crystal & symmetry & system & theory & remark & top zone-centre optical mode [1/cm] \\
\hline
Al$_{2}$CuNi & #123 & - & MACE-MPA-0 (machine-learned potential) & without LO-TO splitting & 328 \\
Sb$_{2}$Ga$_{2}$P$_{3}$As & #6 & - & PBE & without LO-TO splitting & 352 \\
MgLaAlO4 & I4mm & - & MACE-MPA-0 (machine-learned potential) & without LO-TO splitting & 809 \\
TaMoW$_{2}$S$_{8}$ & #187 & - & GFN1-xTB (tight binding) & without LO-TO splitting & 443 \\
MnVLa$_{2}$S$_{6}$ & #225 & - & MACE-MPA-0 (machine-learned potential) & not the ground state; without LO-TO splitting & 357 \\
Al$_{2}$GaN$_{3}$ & #156 & - & PBEsol & without LO-TO splitting & 773 \\
GaPSe4 & I-4 & - & PBE & without LO-TO splitting & 405 \\
Ti$_{2}$Ni & #225 & - & PBEsol & without LO-TO splitting & 259 \\
InGaAsSb & #156 & - & LDA & without LO-TO splitting & 244 \\
Mo$_{2}$S$_{2}$SeTe & #156 & +1% uniaxial strain along [0001] & PET-MAD-S 1.6+D3(BJ) (machine-learned potential) & without LO-TO splitting & 427 \\
TaS2 & - & sheet, -2.4% biaxial strain in its plane & PET-OMAD-S (machine-learned potential) & without LO-TO splitting & 388 \\
AlCoPtNi & Pmmm & - & PET-OMat-S (machine-learned potential) & without LO-TO splitting & 306 \\